First-principles data

Calculations on one H2O molecule in glassy phosphosilicate network of composition Si32P4O74 with 0.125 P atoms per Si (at the saddle point of the bottleneck found in one amorphous cell, encircled by 9 Si, 2 P and 11 O atoms, centered 1.54 Å from the closest unperturbed network atom, H and O making the closest contact at 1.61 Å) with r²SCAN+rVV10 (remark: the glass is a bond-switching model) yield a highest harmonic eigenfrequency of the guest with the glass immobilised of 3840 cm-1, a 2nd highest harmonic eigenfrequency of the guest with the glass immobilised of 3470 cm-1, a 3rd highest harmonic eigenfrequency of the guest with the glass immobilised of 1640 cm-1, a 4th largest harmonic wavenumber of the guest species with the host immobilized of 700 cm-1, a 5th largest harmonic wavenumber of the guest species with the host immobilized of 520 cm-1 and a 6th largest harmonic wavenumber of the guest species with the host immobilized of 370 cm-1.
Calculations on one Ne atom in Si2N2O in the amorphous state (guest stationary in the most stable position of one cell, its centre 2.56 Å from the nearest atom of the empty glass, nearest guest–host pair Ne–O at 2.62 Å) with r²SCAN+rVV10 (remark: a learned potential made the glass) yield a highest harmonic eigenfrequency of the guest with the glass immobilised of 170 cm-1, a 2nd highest harmonic eigenfrequency of the guest with the glass immobilised of 130 cm-1 and a 3rd highest harmonic eigenfrequency of the guest with the glass immobilised of 100 cm-1.
With r²SCAN+rVV10, we obtain for one He atom in Zr2Al2O7 in the amorphous state (at one cell's bottleneck, in a ring of 2 Al, 2 Zr and 4 O atoms, centred 1.59 Å from the nearest atom of the undisturbed glass, closest contact He to Al 1.74 Å, at the transition state) (remark: a learned potential made the glass; bonds of the glass change) a highest harmonic eigenfrequency of the guest with the glass immobilised of 860 cm-1 and a 2nd highest harmonic eigenfrequency of the guest with the glass immobilised of 610 cm-1.
Calculations on one H2O molecule in hydrogenated amorphous silicon, with 10% H (modelled as H12Si108) (at one cell's bottleneck, in a ring of 16 Si atoms, centred 1.42 Å from the nearest atom of the undisturbed glass, closest contact H to H 1.39 Å, at the transition state) with r²SCAN+rVV10 (remark: a learned potential made the glass; for the intact gas, which may also react with the glass; one of the path's saddles is unconfirmed, so the barrier may be too low) yield a highest harmonic eigenfrequency of the guest with the glass immobilised of 3600 cm-1, a 2nd highest harmonic eigenfrequency of the guest with the glass immobilised of 3520 cm-1, a 3rd highest harmonic eigenfrequency of the guest with the glass immobilised of 1540 cm-1, a 4th largest harmonic wavenumber of the guest species with the host immobilized of 470 cm-1, a 5th largest harmonic wavenumber of the guest species with the host immobilized of 370 cm-1 and a 6th largest harmonic wavenumber of the guest species with the host immobilized of 340 cm-1.
Calculations on one He atom in amorphous Si36O75H6 cell representing SiO2 with one OH per six silicon atoms (saddle point at one simulation cell's bottleneck, Si7O7 ring, centered 1.98 Å from the closest atom of the pristine glass, closest contact He···H = 2.07 Å) with r²SCAN+rVV10 (remark: the glass is a bond-switching model) yield a highest harmonic eigenfrequency of the guest with the glass immobilised of 460 cm-1 and a 2nd highest harmonic eigenfrequency of the guest with the glass immobilised of 330 cm-1.
Calculations on one H2 molecule in amorphous HfO2 (at one cell's bottleneck, in a ring of 4 Hf and 4 O atoms, centred 1.61 Å from the nearest atom of the undisturbed glass, closest contact H to O 1.82 Å, at the transition state) with r²SCAN+rVV10 (remark: a learned potential made the glass; for the intact gas, which may also react with the glass) yield a highest harmonic eigenfrequency of the guest with the glass immobilised of 4120 cm-1, a 2nd highest harmonic eigenfrequency of the guest with the glass immobilised of 1270 cm-1, a 3rd highest harmonic eigenfrequency of the guest with the glass immobilised of 1110 cm-1, a 4th largest harmonic wavenumber of the guest species with the host immobilized of 740 cm-1 and a 5th largest harmonic wavenumber of the guest species with the host immobilized of 710 cm-1.
Calculations on one H2 molecule in Nb2O5 in the amorphous state (saddle-point configuration at one amorphous cell's Nb5O5 ring bottleneck, nearest atom 2.12 Å from the center in the gas-free matrix, minimum penetrant–matrix distance H–O 2.22 Å) with r²SCAN+rVV10 (remark: a learned potential made the glass) yield a highest harmonic eigenfrequency of the guest with the glass immobilised of 4450 cm-1, a 2nd highest harmonic eigenfrequency of the guest with the glass immobilised of 790 cm-1, a 3rd highest harmonic eigenfrequency of the guest with the glass immobilised of 630 cm-1, a 4th largest harmonic wavenumber of the guest species with the host immobilized of 520 cm-1 and a 5th largest harmonic wavenumber of the guest species with the host immobilized of 270 cm-1.
With r²SCAN+rVV10, we obtain for one H2O molecule in amorphous SiO2 (at one cell's lowest site, centred 2.75 Å from the nearest atom of the undisturbed glass, closest contact H to O 1.89 Å, at rest) (remark: a learned potential made the glass) a 7th largest harmonic wavenumber of the guest species with the host immobilized of 220 cm-1, a 8th largest harmonic wavenumber of the guest species with the host immobilized of 130 cm-1 and a 9th largest harmonic wavenumber of the guest species with the host immobilized of 110 cm-1.
Calculations on one Xe atom in amorphous SiN:H network in which H makes up 20% of the atoms (Si44N62H26 cell) (guest stationary in the most stable position of one cell, its centre 3.12 Å from the nearest atom of the empty glass, nearest guest–host pair Xe–H at 3.12 Å) with r²SCAN+rVV10 (remark: the glass is a bond-switching model) yield a highest harmonic eigenfrequency of the guest with the glass immobilised of 50 cm-1, a 2nd highest harmonic eigenfrequency of the guest with the glass immobilised of 30 cm-1 and a 3rd highest harmonic eigenfrequency of the guest with the glass immobilised of 20 cm-1.
With r²SCAN+rVV10, we obtain for one CO2 molecule in organosilicate glass (SiCOH) with CH2 as a quarter of its bridges (modelled as Si32C16O48H32) (at one cell's lowest site, centred 2.76 Å from the nearest atom of the undisturbed glass, closest contact O to H 2.62 Å, at rest) (remark: the glass is a bond-switching model) a highest harmonic eigenfrequency of the guest with the glass immobilised of 2410 cm-1, a 2nd highest harmonic eigenfrequency of the guest with the glass immobilised of 1350 cm-1, a 3rd highest harmonic eigenfrequency of the guest with the glass immobilised of 640 cm-1, a 4th largest harmonic wavenumber of the guest species with the host immobilized of 630 cm-1, a 5th largest harmonic wavenumber of the guest species with the host immobilized of 160 cm-1 and a 6th largest harmonic wavenumber of the guest species with the host immobilized of 90 cm-1.
Calculations on one N2 molecule in non-crystalline SiCN hydrogenated to 21 at.% H (cell formula Si46N32C26H28) (guest at the saddle point, in the migration bottleneck of one glass model, centred 1.21 Å from the nearest atom before gas insertion, tightest contact N to H 1.93 Å) with r²SCAN+rVV10 (remark: the glass is a bond-switching model; for the intact gas, which may also react with the glass; the gas only turns or shifts at the saddle; the gas is partly an ion, which semilocal DFT favours) yield a highest harmonic eigenfrequency of the guest with the glass immobilised of 2270 cm-1, a 2nd highest harmonic eigenfrequency of the guest with the glass immobilised of 430 cm-1, a 3rd highest harmonic eigenfrequency of the guest with the glass immobilised of 400 cm-1, a 4th largest harmonic wavenumber of the guest species with the host immobilized of 330 cm-1 and a 5th largest harmonic wavenumber of the guest species with the host immobilized of 290 cm-1.
Calculations on one Kr atom in amorphous AlN (at one cell's lowest site, centred 2.5 Å from the nearest atom of the undisturbed glass, closest contact Kr to Al 2.61 Å, at rest) with r²SCAN+rVV10 (remark: a learned potential made the glass) yield a highest harmonic eigenfrequency of the guest with the glass immobilised of 200 cm-1, a 2nd highest harmonic eigenfrequency of the guest with the glass immobilised of 160 cm-1 and a 3rd highest harmonic eigenfrequency of the guest with the glass immobilised of 130 cm-1.
Calculations on one CH4 molecule in amorphous silicon oxycarbide with 9% C and no H (modelled as Si42C10O64) (at one cell's bottleneck, in a ring of 8 Si, 2 C and 6 O atoms, centred 1.42 Å from the nearest atom of the undisturbed glass, closest contact H to O 2.03 Å, at the transition state) with r²SCAN+rVV10 (remark: the glass is a bond-switching model) yield a 7th largest harmonic wavenumber of the guest species with the host immobilized of 1440 cm-1, a 8th largest harmonic wavenumber of the guest species with the host immobilized of 1340 cm-1, a 9th largest harmonic wavenumber of the guest species with the host immobilized of 1330 cm-1, a 10th largest harmonic wavenumber of the guest species with the host immobilized of 820 cm-1, a 11th largest harmonic wavenumber of the guest species with the host immobilized of 620 cm-1 and a 12th largest harmonic wavenumber of the guest species with the host immobilized of 500 cm-1.
With r²SCAN+rVV10, we obtain for one CH4 molecule in Si4O5N2 in the amorphous state (guest stationary in the most stable position of one cell, its centre 3.24 Å from the nearest atom of the empty glass, nearest guest–host pair H–O at 2.46 Å) (remark: a learned potential made the glass) a 7th largest harmonic wavenumber of the guest species with the host immobilized of 1320 cm-1, a 8th largest harmonic wavenumber of the guest species with the host immobilized of 1310 cm-1, a 9th largest harmonic wavenumber of the guest species with the host immobilized of 1300 cm-1, a 10th largest harmonic wavenumber of the guest species with the host immobilized of 230 cm-1, a 11th largest harmonic wavenumber of the guest species with the host immobilized of 200 cm-1 and a 12th largest harmonic wavenumber of the guest species with the host immobilized of 160 cm-1.
Calculations on one NH3 molecule in non-crystalline SiCN hydrogenated to 39 at.% H (cell formula Si36N22C28H54) (guest stationary in the most stable position of one cell, its centre 2 Å from the nearest atom of the empty glass, nearest guest–host pair N–H at 1.90 Å) with r²SCAN+rVV10 (remark: the glass is a bond-switching model) yield a highest harmonic eigenfrequency of the guest with the glass immobilised of 3540 cm-1, a 2nd highest harmonic eigenfrequency of the guest with the glass immobilised of 3540 cm-1, a 3rd highest harmonic eigenfrequency of the guest with the glass immobilised of 3420 cm-1, a 4th largest harmonic wavenumber of the guest species with the host immobilized of 1640 cm-1, a 5th largest harmonic wavenumber of the guest species with the host immobilized of 1630 cm-1 and a 6th largest harmonic wavenumber of the guest species with the host immobilized of 1100 cm-1.
Calculations on one NO molecule in borophosphosilicate glass with three B and two P to 14 Si (modelled as Si28B6P4O75) (at one cell's lowest site, centred 2.76 Å from the nearest atom of the undisturbed glass, closest contact N to O 2.68 Å, at rest) with r²SCAN+rVV10 (remark: the glass is a bond-switching model; the search can miss sites where the gas takes an electron or reacts) yield a highest harmonic eigenfrequency of the guest with the glass immobilised of 1960 cm-1, a 2nd highest harmonic eigenfrequency of the guest with the glass immobilised of 180 cm-1, a 3rd highest harmonic eigenfrequency of the guest with the glass immobilised of 130 cm-1, a 4th largest harmonic wavenumber of the guest species with the host immobilized of 100 cm-1, a 5th largest harmonic wavenumber of the guest species with the host immobilized of 70 cm-1 and a 6th largest harmonic wavenumber of the guest species with the host immobilized of 70 cm-1.
Calculations on one H2O molecule in organosilicate glass (SiCOH) with one methyl group to three Si (modelled as Si30C10O55H30) (at one cell's lowest site, centred 2.73 Å from the nearest atom of the undisturbed glass, closest contact H to O 2.15 Å, at rest) with r²SCAN+rVV10 (remark: the glass is a bond-switching model) yield a 7th largest harmonic wavenumber of the guest species with the host immobilized of 130 cm-1, a 8th largest harmonic wavenumber of the guest species with the host immobilized of 110 cm-1 and a 9th largest harmonic wavenumber of the guest species with the host immobilized of 60 cm-1.
With r²SCAN+rVV10, we obtain for one CH4 molecule in hydrogenated amorphous carbon (a-C:H) with 36% H (modelled as C96H54) (at one cell's bottleneck, centred 1.65 Å from the nearest atom of the undisturbed glass, closest contact H to H 1.74 Å, at the transition state) (remark: the glass is a bond-switching model) a highest harmonic eigenfrequency of the guest with the glass immobilised of 3390 cm-1, a 2nd highest harmonic eigenfrequency of the guest with the glass immobilised of 3220 cm-1, a 3rd highest harmonic eigenfrequency of the guest with the glass immobilised of 3200 cm-1, a 4th largest harmonic wavenumber of the guest species with the host immobilized of 3070 cm-1, a 5th largest harmonic wavenumber of the guest species with the host immobilized of 1570 cm-1 and a 6th largest harmonic wavenumber of the guest species with the host immobilized of 1560 cm-1.
Calculations on one CO molecule in SiOCN (amorphous, 11 at% H, model formula Si40O40N18C10H14) (at the saddle point of the bottleneck found in one amorphous cell, encircled by 7 Si, 2 N and 5 O atoms, centered 1.76 Å from the closest unperturbed network atom, C and O making the closest contact at 2.35 Å) with r²SCAN+rVV10 (remark: the glass is a bond-switching model; for the intact gas, which may also react with the glass) yield a highest harmonic eigenfrequency of the guest with the glass immobilised of 2130 cm-1, a 2nd highest harmonic eigenfrequency of the guest with the glass immobilised of 350 cm-1, a 3rd highest harmonic eigenfrequency of the guest with the glass immobilised of 340 cm-1, a 4th largest harmonic wavenumber of the guest species with the host immobilized of 240 cm-1 and a 5th largest harmonic wavenumber of the guest species with the host immobilized of 180 cm-1.
With r²SCAN+rVV10, we obtain for one CO2 molecule in organosilicate glass (SiCOH) with two methyl groups to three Si (modelled as Si27C18O45H54) (at one cell's bottleneck, centred 1.95 Å from the nearest atom of the undisturbed glass, closest contact O to H 2.27 Å, at the transition state) (remark: the glass is a bond-switching model) a highest harmonic eigenfrequency of the guest with the glass immobilised of 2420 cm-1, a 2nd highest harmonic eigenfrequency of the guest with the glass immobilised of 1360 cm-1, a 3rd highest harmonic eigenfrequency of the guest with the glass immobilised of 640 cm-1, a 4th largest harmonic wavenumber of the guest species with the host immobilized of 630 cm-1, a 5th largest harmonic wavenumber of the guest species with the host immobilized of 150 cm-1 and a 6th largest harmonic wavenumber of the guest species with the host immobilized of 100 cm-1.
With r²SCAN+rVV10, we obtain for one N2 molecule in SiBCN (amorphous, 8 at% H, model formula Si28B24N54C8H10) (at one cell's bottleneck, in a ring of 5 Si, 2 B and 7 N atoms, centred 1.59 Å from the nearest atom of the undisturbed glass, closest contact N to H 1.93 Å, at the transition state) (remark: the glass is a bond-switching model; for the intact gas, which may also react with the glass) a highest harmonic eigenfrequency of the guest with the glass immobilised of 2460 cm-1, a 2nd highest harmonic eigenfrequency of the guest with the glass immobilised of 320 cm-1, a 3rd highest harmonic eigenfrequency of the guest with the glass immobilised of 260 cm-1, a 4th largest harmonic wavenumber of the guest species with the host immobilized of 220 cm-1 and a 5th largest harmonic wavenumber of the guest species with the host immobilized of 200 cm-1.
Calculations on one NH3 molecule in F-doped silicon oxide (SiOF) with 7 at.% F (amorphous Si36F8O68 model) (guest stationary in the most stable position of one cell, its centre 2.32 Å from the nearest atom of the empty glass, nearest guest–host pair H–F at 2.00 Å) with r²SCAN+rVV10 (remark: the glass is a bond-switching model) yield a 7th largest harmonic wavenumber of the guest species with the host immobilized of 810 cm-1, a 8th largest harmonic wavenumber of the guest species with the host immobilized of 780 cm-1, a 9th largest harmonic wavenumber of the guest species with the host immobilized of 390 cm-1, a 10th largest harmonic wavenumber of the guest species with the host immobilized of 270 cm-1, a 11th largest harmonic wavenumber of the guest species with the host immobilized of 220 cm-1 and a 12th largest harmonic wavenumber of the guest species with the host immobilized of 200 cm-1.
With r²SCAN+rVV10, we obtain for one Ne atom in amorphous Al2O3 (at one cell's bottleneck, in a ring of 5 Al and 5 O atoms, centred 1.81 Å from the nearest atom of the undisturbed glass, closest contact Ne to O 2.13 Å, at the transition state) (remark: a learned potential made the glass; bonds of the glass change) a highest harmonic eigenfrequency of the guest with the glass immobilised of 480 cm-1 and a 2nd highest harmonic eigenfrequency of the guest with the glass immobilised of 380 cm-1.
With r²SCAN+rVV10, we obtain for one H2O molecule in HfSiO4 in the amorphous state (guest stationary in the most stable position of one cell, its centre 2.52 Å from the nearest atom of the empty glass, nearest guest–host pair H–O at 2.16 Å) (remark: a learned potential made the glass; for the intact gas, which may also react with the glass) a highest harmonic eigenfrequency of the guest with the glass immobilised of 3720 cm-1, a 2nd highest harmonic eigenfrequency of the guest with the glass immobilised of 3570 cm-1, a 3rd highest harmonic eigenfrequency of the guest with the glass immobilised of 1620 cm-1, a 4th largest harmonic wavenumber of the guest species with the host immobilized of 600 cm-1, a 5th largest harmonic wavenumber of the guest species with the host immobilized of 500 cm-1 and a 6th largest harmonic wavenumber of the guest species with the host immobilized of 390 cm-1.